DFT results

Zn3MoO6 [R3, #146] by DFT (r2SCAN) => CBM effective mass 0.91 m₀